Q: What does r2SCAN give for Mn11Si5 (Pm-3m)?
A: The plasma frequency is 2.27 eV, the root-mean-square Fermi velocity is 2.04 ×10⁵ m/s, the electrical resistivity times electron MFP is 21.5 ×10⁻¹⁶ Ω m² and the transport spin polarisation is 100 %.

Task: estimate the r2SCAN result for 121Sb Mössbauer spectroscopy of RhNiLaSb2 (P4/nmm).
Answer: site-averaged isomer shift δ_IS (rel. to InSb) 1.21 mm/s

Q: What does r2SCAN+rVV10 give for CaTlGeBr5 (C2/c)?
A: The formation energy per atom is -1.3 eV atom⁻¹.

Task: estimate the r2SCAN result for Pd4Mg3Sc (P4/mmm).
Answer: unscreened Drude plasma frequency ħω_p 5.50 eV, minimum Drude plasma frequency over polarization directions 2.76 eV, lowest-energy plasmon 8.52 eV, localized surface plasmon resonance quality factor −ε_1/ε_2 at 633 nm 0.63, absorptance averaged over the solar spectrum in the opaque limit 30 % and daylight transmittance of a 10 nm film 38 %